DFT results

Q: What does r2SCAN+rVV10 give for WSe₂(0001) [P6₃/mmc] with a La(0001) [P6₃/mmc] overlayer (remark: this method failed a lab check: work of separation)?
A: The work of separation W_sep is 1.04 J m⁻².

Task: estimate the r2SCAN+rVV10 result for NaHF₂(011̄2) [R3̄m] with a BaSe₃(001) [P4̄2₁m] overlayer.
Answer: work of separation W_sep 0.176 J m⁻², shortest distance across the interface 3.00 angstrom and interface dipole potential 0.0784 eV

Task: estimate the r2SCAN+rVV10 result for CuGaSe₂(101) [I4̄2d] with a LaVO₄(011) [P2₁/c] overlayer.
Answer: work of separation W_sep 0.561 J m⁻², shortest distance across the interface 1.92 angstrom and interface dipole potential -0.686 eV

Task: estimate the r2SCAN+rVV10 result for Ia-3 Gd2O3(110) on P-43m Cu3TaTe4(110).
Answer: work of separation W_sep 0.844 J m⁻², shortest distance across the interface 1.91 angstrom and interface dipole potential -1.17 eV

Q: What does r2SCAN+rVV10 give for Cmcm DyCl3(001) on Fm-3m Li2S(111)?
A: The work of separation W_sep is 0.202 J m⁻², the shortest distance across the interface is 2.54 angstrom and the interface dipole potential is -0.120 eV.

Task: estimate the r2SCAN+rVV10 result for P63mc GaN(11-20) on Pnma NdRhO3(100).
Answer: work of separation W_sep 1.89 J m⁻², shortest distance across the interface 1.49 angstrom and interface dipole potential 0.680 eV

Q: What does r2SCAN+rVV10 give for CuInSe₂(110) [I4̄2d] with a BaTiO₃(110) [P4mm] overlayer?
A: The work of separation W_sep is 1.05 J m⁻², the shortest distance across the interface is 2.25 angstrom and the interface dipole potential is -1.30 eV.

Task: estimate the r2SCAN+rVV10 result for Ba₃MgNb₂O₉(101̄2) [P3̄m1] with an InN(112̄0) [P6₃mc] overlayer.
Answer: work of separation W_sep 1.16 J m⁻², shortest distance across the interface 2.07 angstrom and interface dipole potential 0.603 eV

Task: estimate the r2SCAN+rVV10 result for R-3m RbErS2(10-14) on Fd-3m Ge(110).
Answer: work of separation W_sep 0.618 J m⁻², shortest distance across the interface 2.43 angstrom and interface dipole potential -1.82 eV

Task: estimate the r2SCAN+rVV10 result for PbTe(110) [Fm3̄m] with a CaZrO₃(100) [Pnma] overlayer.
Answer: work of separation W_sep 0.602 J m⁻², shortest distance across the interface 2.37 angstrom and interface dipole potential -0.530 eV

Task: estimate the r2SCAN+rVV10 result for LaAlO₃(0001) [R3̄c] with a GaF₃(011̄2) [R3̄c] overlayer.
Answer: work of separation W_sep 2.08 J m⁻², shortest distance across the interface 1.76 angstrom and interface dipole potential 3.17 eV

Task: estimate the r2SCAN+rVV10 result for Ti₃Al(202̄1) [P6₃/mmc] with a Na(110) [Im3̄m] overlayer.
Answer: work of separation W_sep 1.24 J m⁻², shortest distance across the interface 3.08 angstrom and CPD -1.22 eV

Q: What does r2SCAN+rVV10 give for MgSe₂(100) [Pa3̄] with an AuZn(100) [Pm3̄m] overlayer, coincidence cell 2 (remark: this method failed a lab check: work of separation)?
A: The work of separation W_sep is 1.72 J m⁻².

Q: What does r2SCAN+rVV10 give for BN(0001) [P6₃/mmc] with an AgAlS₂(101) [I4̄2d] overlayer?
A: The work of separation W_sep is 0.278 J m⁻², the shortest distance across the interface is 3.20 angstrom and the interface dipole potential is 0.371 eV.

Q: What does r2SCAN+rVV10 give for Be(0001) on a matlockite-type LaOCl(001) substrate (remark: this method failed a lab check: a work of adhesion's change between two substrates)?
A: The work of separation W_sep is 0.230 J m⁻², the Wad (capped at 2γ_metal) is 0.230 J m⁻² and the wetting angle is 152 deg.

Q: What does r2SCAN+rVV10 give for FeAs₂(101) [Pnnm] with a ScRh₃(100) [Pm3̄m] overlayer, coincidence cell 2 (remark: this method failed a lab check: work of separation)?
A: The work of separation W_sep is 3.72 J m⁻².

Q: What does r2SCAN+rVV10 give for MoP(0001) [P6̄m2] with a PrPt₂(111) [Fd3̄m] overlayer?
A: The work of separation W_sep is 3.70 J m⁻², the shortest distance across the interface is 2.41 angstrom and the CPD is -1.86 eV.

Q: What does r2SCAN+rVV10 give for BaTiO₃(110) [P4mm] with an AlP(110) [F4̄3m] overlayer?
A: The work of separation W_sep is 1.74 J m⁻², the shortest distance across the interface is 1.82 angstrom and the interface dipole potential is 2.43 eV.

Q: What does r2SCAN+rVV10 give for CuGaO₂(011̄2) [R3̄m] with a PdSe₂(001) [Pbca] overlayer?
A: The work of separation W_sep is 0.579 J m⁻², the shortest distance across the interface is 2.70 angstrom and the interface dipole potential is -0.0290 eV.

Task: estimate the r2SCAN+rVV10 result for P41212 SiO2(001) on R-3m GaGeTe(0001).
Answer: work of separation W_sep 0.506 J m⁻², shortest distance across the interface 2.48 angstrom and interface dipole potential 2.83 eV

Q: What does r2SCAN+rVV10 give for Cu₂O(111) [Pn3̄m] with a MgGeP₂(100) [I4̄2d] overlayer?
A: The work of separation W_sep is 1.62 J m⁻², the shortest distance across the interface is 2.01 angstrom and the interface dipole potential is 0.690 eV.

Q: What does r2SCAN+rVV10 give for Ag(111) on a rock salt-type NaF(110) substrate (remark: this method failed a lab check: a work of adhesion's change between two substrates)?
A: The work of separation W_sep is 0.530 J m⁻², the Wad (capped at 2γ_metal) is 0.528 J m⁻² and the wetting angle is 125 deg.

Q: What does r2SCAN+rVV10 give for TlAgTe(001) [Pnma] with a GaSe(0001) [P6₃/mmc] overlayer?
A: The work of separation W_sep is 0.243 J m⁻², the shortest distance across the interface is 3.42 angstrom and the interface dipole potential is 0.0285 eV.

Task: estimate the r2SCAN+rVV10 result for ZnSiAs₂(110) [I4̄2d] with a SiGe(110) [F4̄3m] overlayer.
Answer: work of separation W_sep 2.36 J m⁻², shortest distance across the interface 2.36 angstrom and interface dipole potential 0.348 eV